First-principles data

Q: What does r2SCAN+rVV10 give for a surface Ti atom (bonded to 5 O, and to Cl of the adsorbate; 0.8 Å below the adsorbate-free surface's top heavy atom) beside the adsorbed product of the step MoO2Cl2 → MoO2Cl* + Cl* on bare anatase TiO2(101) (coverage 0.86 per nm²) (remark: the product may have lower forms)?
A: The shortest Ti–O bond length is 1.80 Å, the maximum bond distance r_max(Ti–O) is 2.07 Å and the titanium–chlorine bond distance to the adsorbate is 2.88 Å.